At the r2SCAN level, Ru at the Rh Σ3 (112)[1-10] symmetric tilt GB (fcc) (most stable solute configuration, Γ = 1/0.71 atoms/nm²) shows a shortest Ru–Rh interatomic distance involving the solute of 2.62 Å, an atoms-in-molecules (AIM) charge of the Ru solute atom of 0.23 e and an atomic volume of the Ru solute (Voronoi) of 13.4 Å3.